{"compound": "Ta6NiAu", "space_group": "No. 200", "method": "r2SCAN meta-GGA", "incompressibility [GPa]": 214}
{"compound": "NbW3Mo2", "space_group": "No. 74", "method": "r2SCAN meta-GGA", "incompressibility [GPa]": 279}
{"compound": "TiCu3Zn4", "space_group": "P4/mmm", "method": "r2SCAN meta-GGA", "incompressibility [GPa]": 123}
{"compound": "Hf4SiN3", "space_group": "No. 194", "method": "r2SCAN meta-GGA", "incompressibility [GPa]": 224}